{"formula": "PbTiO3/LaAl0.25Lu0.75O3 on KTaO3(001)", "xc": "a dielectric-dependent hybrid with spin–orbit coupling", "valence band offset Ev(PbTiO₃) − Ev(LaAl₀.₂₅Lu₀.₇₅O₃) [eV]": 0.343, "computed energy gap of PbTiO₃ [eV]": 2.368, "computed energy gap of LaAl₀.₂₅Lu₀.₇₅O₃ [eV]": 6.352}